When a (10-10) slab of tantalum iron germanide TaFeGe [P-62m] (5.4 Å slab) is calculated with SevenNet-0 (machine-learned potential), the surface energy σ is 2.5 J m-2.
When the (001) surface of IrBiSe [P21/c] (9.5 Å film) is calculated with BEEF-vdW (remark: doubtful: it includes the strain energy of another functional's geometry), the surface energy σ is 0.6 J m-2.
We ran PET-OMat-S (machine-learned potential) on a (10-10) slab of nickel rhodium fluoride NiRhF₆ [R-3] (4.3 Å slab) and found that its surface energy σ is 0.7 J m-2.
We ran PET-OMat-S (machine-learned potential) on a (11-20) slab of niobium molybdenum aluminum carbide Nb₃MoAl₂C₂ [P3m1] (4.6 Å slab) and found that its surface energy σ is 2.5 J m-2.
We ran HSE06 on the (100) surface of OsBiSe [P21/c] (12.0 Å film) and found that its surface energy σ is 1.2 J m-2.
When a (010) slab of scandium tungsten nitride ScWN₃ [P2₁/m] (5.2 Å slab) is calculated with MACE-MPA-0 (machine-learned potential), the surface energy σ is 1.3 J m-2.
We ran r2SCAN on a (100) slab of lanthanum scandium germanide La₂ScGe₂ [P4/mbm] (14.9 Å slab) and found that its surface energy σ is 1.3 J m-2.
We ran HSE06 on a (001) slab of scandium hafnium nitride Sc₃Hf₂N₄ [C2/m] (6.7 Å slab) (remark: doubtful: it includes the strain energy of another functional's geometry) and found that its surface energy σ is 2.2 J m-2.
We ran AM05 on the (11-20) surface of Pd2NiAu [R-3m] (8.3 Å film) (remark: doubtful: it includes the strain energy of another functional's geometry) and found that its surface energy σ is 1.9 J m-2.
We ran r2SCAN on a (001) slab of CaRhSn₂ intermetallic [Cmcm] (11.2 Å slab) and found that its surface energy σ is 1.0 J m-2.
When a (100) slab of calcium rhodium germanide CaRh₂Ge₂ [P4/nmm] (8.4 Å slab) is calculated with LDA (remark: doubtful: it includes the strain energy of another functional's geometry), the surface energy σ is 1.4 J m-2.
When the (010) surface of ScSbTe [Pnma] (8.1 Å film) is calculated with r2SCAN, the surface energy σ is 0.7 J m-2.
We ran HSE12 on a (110) slab of TiNi₂Cu intermetallic [P4/mmm] (10.7 Å slab) (remark: doubtful: it includes the strain energy of another functional's geometry) and found that its surface energy σ is 1.8 J m-2.
When a (11-20) slab of vanadium germanide VGe₂ [P6₂22] (6.3 Å slab) is calculated with LDA (remark: doubtful: it includes the strain energy of another functional's geometry), the surface energy σ is 1.6 J m-2.
When a (100) slab of tetragonal TlS [I4/mcm] (11.5 Å slab) is calculated with BLYP (remark: doubtful: it includes the strain energy of another functional's geometry), the surface energy σ is 0.0 J m-2.
When a (001) slab of La₂HfZrPt₂ intermetallic [Ibam] (4.7 Å slab) is calculated with r2SCAN, the surface energy σ is 1.2 J m-2.
When a (10-11) slab of alpha-rhombohedral B (8.0 Å slab) is calculated with CHGNet 0.3.0 (machine-learned potential), the surface energy σ is 1.1 J m-2.
We ran r2SCAN on a (010) slab of indium aluminum fluoride In₂AlF₆ [C2/m] (14.5 Å slab) and found that its surface energy σ is 0.3 J m-2.
When the (11-20) surface of K2Na2HgAs2 [R-3m] (8.0 Å film) is calculated with r²SCAN+D3(BJ)-ATM, the surface energy σ is 0.4 J m-2.
We ran r²SCAN+rVV10 on a (11-20) slab of 1T-PdSe₂ (5.6 Å slab) (remark: doubtful: it includes the strain energy of another functional's geometry) and found that its surface energy σ is 0.9 J m-2.
When the (010) surface of Bi2InS4I [C2/m] (9.8 Å film) is calculated with r2SCAN, the surface energy σ is 0.4 J m-2.
We ran HSE06 on a (100) slab of ZnAlNO [Pca2₁] (13.7 Å slab) and found that its surface energy σ is 1.6 J m-2.
When a (110) slab of L21 TaCo₂Ga (4.2 Å slab) is calculated with PBEsol, the surface energy σ is 2.2 J m-2.
When a (110) slab of MgSc₂Zn intermetallic [P4mm] (6.6 Å slab) is calculated with r²SCAN-L (remark: doubtful: it includes the strain energy of another functional's geometry), the surface energy σ is 1.1 J m-2.
When a (001) slab of barium hafnium selenide BaHfSe₃ [Cmcm] (7.8 Å slab) is calculated with PBEsol, the surface energy σ is 0.4 J m-2.
We ran r²SCAN+D3(BJ)-ATM on a (100) slab of indium aluminum arsenide InAl₂As₃ [Pmn2₁] (6.2 Å slab) and found that its surface energy σ is 0.9 J m-2.
We ran HISS+SOC on a (100) slab of AgTeI [C2/m] (10.9 Å slab) (remark: doubtful: it includes the strain energy of another functional's geometry) and found that its surface energy σ is 0.1 J m-2.
We ran r2SCAN on the (10-10) surface of Ti5Ru [P63/mmc] (14.1 Å film) and found that its surface energy σ is 1.7 J m-2.
We ran r2SCAN on the (001) surface of RbSbO2 [C2/c] (9.3 Å film) and found that its surface energy σ is 0.3 J m-2.
We ran r²SCAN+rVV10 on a (010) slab of InAl₂AsSb₂ [Imm2] (19.4 Å slab) (remark: doubtful: it includes the strain energy of another functional's geometry) and found that its surface energy σ is 0.7 J m-2.
We ran r2SCAN on a (10-10) slab of Zr₃RhCo₂Ga₃ intermetallic [P-62m] (18.0 Å slab) and found that its surface energy σ is 2.2 J m-2.
When a (010) slab of La₃NTeSe [P2₁/m] (4.2 Å slab) is calculated with PET-OMAD-S (machine-learned potential), the surface energy σ is 0.7 J m-2.